Simulation summary

compound & symmetry & case & functional & share of the lattice thermal conductivity that is tunnelling between modes at 300 K by the Boltzmann equation in a learned potential [%] & share of the heat-carrying phonons' scattering that is by four-phonon collisions at 300 K by the Boltzmann equation in a learned potential [%] & free path beyond which half of the heat is carried at 300 K by the Boltzmann equation in a learned potential [nm] & lattice thermal conductivity along a at 300 K by the Boltzmann equation in a learned potential [W/(m K)] & lattice thermal conductivity along b at 300 K by the Boltzmann equation in a learned potential [W/(m K)] & lattice thermal conductivity along c at 300 K by the Boltzmann equation in a learned potential [W/(m K)] & measured \\
\hline
cubic CsCuTeSe₃ & P2₁3, no. 198 & temperature: 300 & Boltzmann equation in PET-MAD, on a structure that the potential relaxed and DFT didn't & 59.87 & 28.9 & 4.4 & 0.18 & 0.18 & 0.18 & - \\
monoclinic Mg₂Zr₂B₂TeO₁₂ & C2, no. 5 & temperature: 300 & Boltzmann equation in PET-MAD, on a structure that the potential relaxed and DFT didn't & 4.42 & 1.9 & 43.9 & 7.85 & 7.02 & 7.42 & - \\
RbNa2LiSc4Si8O24 & C2/m & temperature: 300 & Boltzmann equation in PET-MAD, on a structure that the potential relaxed and DFT didn't & 32.10 & 8.6 & 3.6 & 1.61 & 2.20 & 3.61 & - \\
rhombohedral Au₃NbTe₃Se & R3m, no. 160 & temperature: 300 & Boltzmann equation in PET-MAD, on a structure that the potential relaxed and DFT didn't & 5.61 & 25.8 & 66.5 & 1.09 & 1.09 & 1.15 & - \\
orthorhombic RbZnAuTe₂ & Pbcm, no. 57 & temperature: 300 & Boltzmann equation in PET-MAD, on a structure that the potential relaxed and DFT didn't & 26.56 & 21.0 & 6.4 & 0.53 & 0.23 & 0.45 & - \\
trigonal LiGa₃SnP₄ & P3m1, no. 156 & temperature: 300 & Boltzmann equation in PET-MAD, on a structure that the potential relaxed and DFT didn't & 3.62 & 20.9 & 25.0 & 5.77 & 5.77 & 0.78 & - \\
B2O3 & Pbcn & temperature: 300 & Boltzmann equation in PET-MAD, on a structure that the potential relaxed and DFT didn't & 0.89 & 3.2 & 138.3 & 67.07 & 88.48 & 80.52 & B2O3 (amorphous): thermal conductivity = 0.58 W/(m K) (300 K) \\
triclinic Zn₂PdV₂O₈ & P1̄, no. 2 & temperature: 300 & Boltzmann equation in PET-MAD, on a structure that the potential relaxed and DFT didn't & 4.89 & 7.8 & 37.5 & 7.07 & 5.66 & 4.60 & - \\
orthorhombic Sn₂GeTeSe₂ & Pnma, no. 62 & temperature: 300 & Boltzmann equation in PET-MAD, on a structure that the potential relaxed and DFT didn't & 8.51 & 13.3 & 15.1 & 0.39 & 3.27 & 1.08 & - \\
Zn2W3O8 & P63mc & temperature: 300 & Boltzmann equation in PET-MAD, on a structure that the potential relaxed and DFT didn't & 2.00 & 4.0 & 77.7 & 14.82 & 14.82 & 7.52 & - \\
cubic K₄Sr₁₂Sn₇Bi₁₂ & P4̄3n, no. 218 & temperature: 300 & Boltzmann equation in PET-MAD, on a structure that the potential relaxed and DFT didn't & 53.76 & 10.0 & 15.4 & 0.23 & 0.23 & 0.23 & - \\
monoclinic BeAs₂ & C2/c, no. 15 & temperature: 300 & Boltzmann equation in PET-MAD, on a structure that the potential relaxed and DFT didn't & 0.45 & 6.3 & 397.3 & 43.85 & 43.42 & 36.30 & - \\
rhombohedral BeAlON & R3m, no. 160 & temperature: 300, grain: 20 & Boltzmann equation in PET-MAD, on a structure that the potential relaxed and DFT didn't & 4.49 & 16.0 & 17.4 & 10.09 & 10.09 & 16.72 & - \\
corundum-type Mg₄Ta₂O₉ & - & temperature: 300 & Boltzmann equation in PET-MAD, on a structure that the potential relaxed and DFT didn't & 7.99 & 3.8 & 42.3 & 6.68 & 6.68 & 7.86 & - \\
rhombohedral BaSr₂As₂O₈ & R3̄, no. 148 & temperature: 300 & Boltzmann equation in PET-MAD, on a structure that the potential relaxed and DFT didn't & 17.07 & 12.5 & 7.1 & 1.69 & 1.69 & 2.50 & - \\
monoclinic Rb₂Si₂O₅ & C2/c, no. 15 & temperature: 300 & Boltzmann equation in PET-MAD, on a structure that the potential relaxed and DFT didn't & 35.85 & 10.7 & 4.1 & 0.74 & 0.64 & 0.66 & - \\